transition-state theory on rev-vdW-DF2//r²SCAN+rVV10 predicts that the reaction H* + H* → H2(g) (recombinative desorption) at the two atoms of one dimer (Ge-H and Ge-H) on (001)-(2×1) surface of Si, clean away from the reaction site (2.36 nm² cell) (remark: r2SCAN+rVV10 missed its lab check on barriers; a higher saddle may lie on the way; other bonds change too; the surface rearranged as it relaxed) has a log10[k(400 °C)/s⁻¹] of 0.8, a log10[k(600 °C)/s⁻¹] of 3.8, a log10[k(800 °C)/s⁻¹] of 5.6 and a log10[k(1000 °C)/s⁻¹] of 6.9. transition-state theory on r²SCAN+rVV10 gives the reaction Si4H10(g) → Si2H5* + Si2H5* (dissociative adsorption; the two halves go to facing atoms of two dimer rows) at whichever two nearby dimer atoms give the lowest path (bare Si and bare Si) on unpassivated, adsorbate-free Si(001) surface, 2×1 (2.36 nm² cell) (remark: this method missed its lab check on barriers; a lower path may exist; a state with two lone dangling bonds may have a lower, spin-polarized form) a log10 k (s⁻¹) for barrier crossing from the adsorbed state, 400 °C of 8.7, a log10 k (s⁻¹) for barrier crossing from the adsorbed state, 600 °C of 9.6, a log10 k (s⁻¹) for barrier crossing from the adsorbed state, 800 °C of 10.2 and a log10 k (s⁻¹) for barrier crossing from the adsorbed state, 1000 °C of 10.5. transition-state theory on HSE06-D3(BJ)//r²SCAN+rVV10 with a CCSD(T) cluster correction predicts that the etch step (*NH)(*O)2SiF + HF(g) + NH3(g) → (*NH)(*O)SiF2 + *OH + NH3(g) (HF breaking the Si-O back bond, with NH3 as the proton's relay; NH in place of one of the site's O neighbours) on single-silanol-terminated (101) surface of α-cristobalite SiO2 with a hydroxyl density of 4.9 nm⁻² (1.63 nm² cell) (remark: r2SCAN+rVV10 missed its lab check on barriers; a barrierless path may exist; a lower adsorbed state, with the proton already passed, may exist; the products lie above the transition state; the saddle may be that of another motion) has a log₁₀ of the surface reaction rate constant k (s⁻¹) from the adsorbed state at 25 °C of -5.8, a log₁₀ of the surface reaction rate constant k (s⁻¹) from the adsorbed state at 250 °C of 2.1 and a log₁₀ of the surface reaction rate constant k (s⁻¹) from the adsorbed state at 600 °C of 6.2.